Calculated properties

Within r²SCAN, the recoil ejection of S from the surface of S-modified Mo(110) (7.2 S nm⁻² added to the bare surface) (outward normal impulse on the sulfur atom, bound to the surface via 4 molybdenum neighbors and recessed 0.01 Å from the highest atom, 0.84 nm² simulation cell at 0 K) (remark: this method missed its lab check on differences between elements' cohesive energies) is found to have an energy cost of removing a neutral sulfur atom with all atomic positions fixed of 5.92 eV.
the fragmentation of surface-bound Rh(CH₂CHCH₂)(CO)₂ into surface-bound Rh(CH₂CHCH₂)(CO) and CO on the (211) face of rhodium initially covered by 7.5 CO/nm² (supercell area of 1.07 nm²) was studied in rev-vdW-DF2 (remark: this method missed its lab check on clean surfaces' barriers), where its saddle-point energy with respect to the gaseous reactant equals -2.18 eV.
Si₂H₆ adsorbed on Cl-precovered (9.2 nm⁻²) Si-terminated TaSi₂(101̄2) (supercell area of 1.53 nm²) was studied in optB88-vdW//rev-vdW-DF2 (remark: may include a further rebuilding of the surface; the layer is metastable; a rough estimate, and no saddle), where its E_barrier for adlayer penetration, from the gas phase equals 1.26 eV.
the reaction Si2H6* → 2 SiH3* on Ru/Si-terminated CsCl-type RuSi(110) precovered with 14.4 Si per nm² (supercell area of 0.97 nm²) was studied in harmonic transition-state theory on optB88-vdW//rev-vdW-DF2 (remark: the same calculation in rev-vdW-DF2 missed its lab check on clean surfaces' barriers; the surface itself rearranges), where its decadic logarithm of the forward rate coefficient in s⁻¹ at 200 °C equals -1.1, its decadic logarithm of the forward rate coefficient in s⁻¹ at 300 °C equals 1.2, its decadic logarithm of the forward rate coefficient in s⁻¹ at 400 °C equals 2.8, its common logarithm of the rate constant of the back reaction in s⁻¹ per site, at 300 °C and unit coverages equals -5.0 and its base-10 logarithm of the reactive sticking coefficient at 300 °C equals -10.2.
The band of the antisymmetric C-H stretch of CH3 bonded to N (the lower in wavenumber of 2 such; 2 modes per cell) at the reacting site after the step Hf(NMe2)4 → Hf(NMe2)3* + NMe2* on bare buckled-dimer Ge(100)-p(2×2) surface (1.3 nm² surface cell) was studied in r2SCAN+rVV10 (remark: the product may have lower forms), where its ⟨d⟩ of the stretching bonds equals 1.100 Å and its interatomic force constant along the bond axis, from the Cartesian Hessian equals 27.9 eV/Å².
Within PBEsol on r2SCAN geometries, an extra Cu atom in amorphous Ta39Al14N47 (relaxed from the largest voids, mean over sites) (remark: the same calculation in r2SCAN missed its lab check; a learned potential made the glass; an estimate, as the glass settled further at some sites; single hops understate the barrier to diffusion) is found to have a dissolution energy at the saddle point of the lowest-barrier hop, relative to bulk Cu of 2.40 eV.
Within ωB97M-V/SMD//B3LYP-D4, the aqueous cleavage of the Zr-O bond of ZrF3-OZr(OH)3 (a cluster model of ZrO2) by H2O2 (keeping its O-O bond) (3 further explicit waters, etchant at 1 mol/L, a path on which the metal first binds the new group) (remark: this method missed its lab check; includes the metal's uptake of water; the metal may hold too few waters; forms with a further bridge, which can be much lower, were left out) is found to have a Gibbs free energy of the reactant complex relative to the separated reactants at 25 °C of -86.8 kJ/mol, a ΔG of TS1 for Zr-O bond formation at 25 °C with respect to the separate reactants of -66.4 kJ/mol, a G(first intermediate) − G(separated reactants) at 25 °C (intermediate with the bond intact and a new non-water group on the metal) of -99.0 kJ/mol, a free energy of the hydrogen-transfer transition state TS2 with respect to the isolated reactants at 25 °C of -98.1 kJ/mol and a Gibbs energy of the 2nd intermediate with respect to the infinitely separated reactants at 25 °C (bond retained, new group other than water coordinated to the metal) of -125.4 kJ/mol.
gaseous GeCl3(OiPr) (name: trichloro(isopropoxy)germane) was studied in binary-encounter-Bethe (BEB) theory on Hartree-Fock orbitals with an ωB97M-V threshold (remark: this method missed its lab check), where its peak electron-impact TICS equals 20.2 Å².
Within LDA on r2SCAN+rVV10 geometries, a slab of Pca2_1 Hf₀.₅Zr₀.₅O₂(111) in contact on both sides with the (111) surface of short-circuited platinum electrodes (6 cation planes thick, ordered alloy, fcc Pt strained to fit the film, abrupt single-domain model, polarization counted from cubic fluorite, with 1/2 N added for each outermost cation at its top interface, polarized away from the top interface) (remark: the same calculation in HSE06 missed its lab check; an electrode reconstructed) is found to have a Φn (P pointing away from the interface) of 2.46 eV, an electron barrier height for polarization directed toward the interface of 2.06 eV, a p-type Schottky barrier with polarisation pointing away from the interface of 1.47 eV and a hole Schottky barrier height with polarization pointing toward the interface of 1.87 eV.
The band of the Hf-H stretch of HfH bonded to two Cl and two O (one mode per cell) at the reacting site after the step O-HfCl3* + H2 → O-HfHCl2* + HCl (earlier: HfCl4 binds at O-H and loses Cl as HCl) on hydroxylated α-cristobalite SiO₂(101) (single silanols, 4.9 OH/nm²) (1.6 nm² surface cell) was studied in HSE06-D3(BJ) (remark: the product may have lower forms), where its ⟨d⟩ of the stretching bonds equals 1.837 Å.
polar o-phase HfO₂ (Pca21, No. 29) with anion-site fractions of 1.56% N and 1.56% F (Hf₃₂O₆₂NF cell at zero stress, coherent polarization reversal in which polar layers become spacers and vice versa) was studied in r²SCAN (remark: not checked against measurements; another path to the same state is lower), where its switching barrier Eb equals 76.6 meV per formula unit.
Within r2SCAN+rVV10 + harmonic transition-state theory on rescaled r2SCAN geometries and vibrations, N diffusing interstitially in hexagonal Re (P6₃/mmc) (parallel to [001], where diffusion is fastest) (remark: the same calculation in r2SCAN missed its lab check on diffusivities) is found to have a log10 diffusivity (m²/s, T = 100 °C) of -32.7, a log10 diffusivity (m²/s, T = 400 °C) of -20.4, a log10 diffusivity (m²/s, T = 800 °C) of -14.7, an activation energy for diffusion from the Arrhenius slope at 400 °C of 2.05 eV and a log₁₀[D₀/(m² s⁻¹)] at 400 °C of -5.0.
Within HSE06 ΔSCF on r2SCAN+rVV10 geometries, an O atom (bonded to H and C; donating an H bond to O) of intact adsorbed acetylacetone (enol) on bare Si(111), with adatoms and rest atoms (2×2) (coverage 0.65 per nm²) (remark: the real surface's full reconstruction is left out; at best metastable, as a reacted form is lower) is found to have an EB(O 1s) (adsorbate-free surface E_vac = 0, calibrated to one experimental line) of 536.77 eV.
Within RPBE//rev-vdW-DF2, SiClF₃* → SiF₃* + Cl* on Si-terminated HfSi(210) (b < c < a) is found to have a saddle-point energy with respect to the gaseous reactant of 0.50 eV.
Ba-site Pt (PtBa) in tetragonal BaTiO₃ was studied in G0W0 from r2SCAN + r2SCAN relaxation energies (remark: the perfect host is probably unstable at 0 K; spin-orbit coupling matters here, and is left out; less sure for a partly filled d or f shell; the host's gap is unsure; not converged with the cell's size; not checked against measurements), where its (+/0) thermodynamic transition level above the valence band edge equals 1.16 eV.
Within r2SCAN+rVV10, NO on Se's site in free-standing monolayer 1T-PtSe2 (remark: such values missed their lab check) is found to have a (+/0) thermodynamic transition level above the valence band edge of -0.08 eV, a (+/0) thermodynamic transition level below the conduction band edge of 1.65 eV and a defect level ε(+1/0) with respect to the vacuum level of -6.03 eV.
Within PBEsol, GaN in the flat-layer P6_3/mmc-type hexagonal structure (planarity imposed), with Mg on 16.7% and Ti on 16.7% of cation sites (Ga₃₂Mg₈Ti₈N₄₈ SQS supercell, one configuration, coherent with wurtzite (0001) at +2% biaxial strain) (remark: not checked against measurements) is found to have an energy relative to the wz film of 249.8 meV per formula unit.
the vapor-phase conversion of TaBr₅ to Ta(N(CH₃)₂)Br₄ by protonolysis with HN(CH₃)₂ (byproduct HBr) was studied in ωB97M-V//ωB97X-D3(BJ), where its κ_Eckart (highest TS, 100 °C) equals 1, its κ_Eckart (highest TS, 200 °C) equals 1, its κ_Eckart (highest TS, 300 °C) equals 1 and its κ_Eckart (highest TS, 400 °C) equals 1.
SiHCl2 adsorbed on Si-terminated tetragonal WSi2(112) precovered with 6.4 Br per nm² (1.24 nm² cell) was studied in rev-vdW-DF2 (remark: the surface itself rearranges; the layer rearranges into a higher form than its reference, and a lower one may exist; the layer has a lower arrangement that the search missed), where its net QTAIM charge on the adsorbate equals -0.07 e, its ΔWF on adsorption equals -0.06 eV and its highest harmonic vibrational frequency of the adsorbate equals 2129 cm^-1.
Within r2SCAN+rVV10, Mo-site La (LaMo) in hexagonal MoTe₂ (remark: this charge state isn't settled) is found to have a Bader charge of the La atom in charge state 0 of 1.41 e and a Bader charge of the La atom in charge state -1 of 1.39 e.
A vacancy of Sb in zinc-blende GaSb (F-43m) (net spin 0 μB at charge +1 and 1 μB at charge 0) was studied in r²SCAN (remark: one charge is never the lowest (negative U); this method missed its lab check), where its (+/0) thermodynamic transition level above the valence band edge equals 0.23 eV and its (+/0) thermodynamic transition level below the conduction band edge equals 0.19 eV.
A Ga atom (bonded to 4 O; 3.08 Å from the defect) at interstitial H (charge -1; as H on metal; nearest metals Ga at 1.6 Å, Ga at 2.0 Å, Ga at 3.1 Å, Ga at 3.6 Å and Ga at 3.6 Å) in amorphous Ga2O3 was studied in LAK on r2SCAN geometries (remark: such values missed their lab check; a learned potential made the glass; usually not the lowest form at this charge), where its gallium-71 quadrupolar coupling C_Q equals -20.7 MHz.
Within a mean-field microkinetic model on r2SCAN+rVV10//rev-vdW-DF2 (worse than guessing on published processes), Mo₃Si-on-Mo₃Si(110) thermal ALD (Si-terminated starting surface, MoOCl₄ pulse then SiH₂Cl₂ pulse) (doses: 10 Pa for 2 s then 100 Pa for 10 s, with 5 s purges) (remark: this model missed its lab check; some by-products' volatility is assumed; saturation is unsure, as dense layers rebuild the surface; no growth of Mo3Si, with solid SiO2 favoured; that may be false, as this functional puts deposition too far uphill; not yet steady) is found to have a net Mo gain per ALD cycle at a substrate temperature of 200 °C of 0.00 atoms/nm² and a net Si gain per ALD cycle at a substrate temperature of 200 °C of 0.00 atoms/nm².
Within r²SCAN, a N_3≡Ge configuration, Ge substituting for the dangling-bond Ga, near the interface of Si₃N₄ on the polar Al₀.₂₅Ga₀.₇₅N faces (interface 1: metal-face Al₀.₂₅Ga₀.₇₅N(0001)/Si₃N₄, 0.6 Å into Al₀.₂₅Ga₀.₇₅N) (remark: one site in one model; shallow levels aren't counted) is found to have a preferred charge state in the p-type limit (Fermi level at the Al₀.₂₅Ga₀.₇₅N VBM) of 2 e and a charge state with the lowest formation energy for EF at the CBM of Al₀.₂₅Ga₀.₇₅N of 0.00 e.
fluorine substituting for oxygen in amorphous InGaZnO₄ with a low density of 5.53 g/cm³ (fourfold O site in the pristine host, with Ga at 1.91 Å and Zn at 2.01, 2.03 and 2.19 Å) was studied in r²SCAN (remark: a learned potential made the glass; not checked against measurements; one site in one model), where its Fermi level, counted upwards from the conduction band minimum, at which the ion takes two electrons and parts into a neutral O vacancy and a distant ion (charge +1) equals 0.65 eV.
AlSb (F-43m) with Mg on 3.12% of the Al sites (5.4×10²⁰ cm⁻³) (periodic array of neutral dopants, at the undoped r2SCAN+rVV10 lattice, no spin-orbit coupling) was studied in r²SCAN (remark: not checked against measurements), where its no. of itinerant holes per dopant atom equals 1.
Within RPBE//rev-vdW-DF2, the reaction SiH3N(CH3)2* → N(CH3)2* + SiH3* on Si-terminated C54-TiSi2(111) precovered with 8.8 Br per nm² (1.36 nm² cell) (remark: the layer has a lower arrangement that the search missed; the surface itself rearranges; the layer rearranges into a higher form than its reference, and a lower one may exist; the search may have missed a lower arrangement of the layer; may include a further rebuilding of the surface; the layer is metastable; only an estimate, as no saddle converged) is found to have a saddle-point energy with respect to the gaseous reactant of 3.77 eV.
Within r²SCAN, a complex of Si-site Mg and Si-site Mg (MgSi–MgSi) in β-Si₃N₄ (P6₃/m) (charge -2, atom: N with 2 Si at 1.62 to 1.65 Å and 1 Mg at 1.93 Å, 1.9 Å from the defect) is found to have a ground-state partial charge on nitrogen from Bader analysis of -2.28 e and a change in N Bader charge relative to the perfect crystal of 0.03 e.
Within harmonic transition-state theory on rev-vdW-DF2, the reaction Al(N(CH3)2)(dmap)* → Al(dmap)* + N(CH3)2* on Al-terminated Ni2Al3(10-11) (dmap: 1-dimethylamino-2-propoxide) (remark: this method missed its lab check on barriers) is found to have a decadic logarithm of the forward rate coefficient in s⁻¹ at 200 °C of 2.6, a decadic logarithm of the forward rate coefficient in s⁻¹ at 300 °C of 4.5, a decadic logarithm of the forward rate coefficient in s⁻¹ at 400 °C of 5.8 and a common logarithm of the rate constant of the back reaction in s⁻¹ per site, at 300 °C and unit coverages of 4.3.
Within ωB97M-V/SMD//B3LYP-D4, the intermediate in the aqueous cleavage of the Si-Si bond of Si(SiH3)(OH)2-SiH3 (a cluster model of silicon) by water (4 further explicit waters, in pure water, direct path with no adduct; at this point: with the bond broken and a new group on the center) is found to have an IAO partial charge of the central Si of 1.54 e and an IAO charge on the leaving Si of -0.22 e.
Within r²SCAN, an O atom (bonded to 1 Ga and 2 Zn; to 1 Ga and 3 Zn without the defect; 3.66 Å from the defect) at interstitial H (charge -1; as H on metal; nearest metals Zn at 1.7 Å, Zn at 1.7 Å, Zn at 2.6 Å, Ga at 2.7 Å and Zn at 2.7 Å) in gallium zinc oxide (amorphous, 1 Ga per 2 Zn) (remark: not checked against measurements; a learned potential made the glass; usually not the lowest form at this charge; without the cell's charged background, about 0.2 eV higher per unit of positive charge; with the core hole its sign may differ) is found to have an initial-state O 1s core-level binding energy shift relative to the O average in the defect-free film of -0.23 eV and an initial-state O 1s core-level shift (CLS) from the same atom's binding energy in the pristine structure of -0.13 eV.
Within HSE06, Ge on La's site next to N on O's site in hexagonal La2O3 (P-3m1) (charge +3, spin 1/2, on the O site with 4 La at a mean 2.39 Å, about C1 symmetry, nucleus: O with 1 N at 1.35 Å and 5 La at 2.76 to 3.17 Å, 1.35 Å from the atom with the most spin) is found to have a ¹⁷O principal hyperfine coupling constant (smallest in magnitude) of 20.4 MHz, a ¹⁷O HFC principal value Aii (second largest in magnitude) of 24.0 MHz, a ¹⁷O principal hyperfine coupling constant (largest in magnitude) of -134 MHz and an A_iso^core(¹⁷O) of 42.7 MHz.